Computed values

We ran PET-OMat-S (machine-learned potential) on AuGaSe2 (space group C2/m) and found that its V/N is 24.9 Å³/atom.